Within DFT-r2SCAN, AgRuO3 [R-3c] (remark: without LO-TO splitting) is found to have a highest phonon wavenumber at q = 0 (without LO–TO splitting) of 629 1/cm.
LaYIn2Se4 [P2/m] was studied in r²SCAN+rVV10, where its RMS atomic displacement (In, a axis, 298 K) equals 0.171 Å, its √⟨u_b²⟩ of In at 298 K equals 0.166 Å, its root mean square atomic displacement (In, ∥ c, 298 K) equals 0.203 Å, its RMS atomic displacement (Se, a axis, 298 K) equals 0.109 Å, its √⟨u_b²⟩ of Se at 298 K equals 0.104 Å and its root mean square atomic displacement (Se, ∥ c, 298 K) equals 0.113 Å.